At the MACE-MPA-0 (machine-learned potential) level, rock salt cadmium(II) sulfide (Fm-3m, no. 225) (started as rocksalt) (remark: doubtful: it includes the strain energy of another functional's geometry) shows a formation energy of -0.5 eV per atom. Experiment gives CdS (α (hexagonal), P63mc) a formation enthalpy of -162 kJ/mol (298 K). According to optB88-vdW, ordered Cd<sub>0.5</sub>Hg<sub>0.5</sub>MnS<sub>2</sub> (#156) (remark: not the ground state) has a formation energy of -0.6 eV per atom.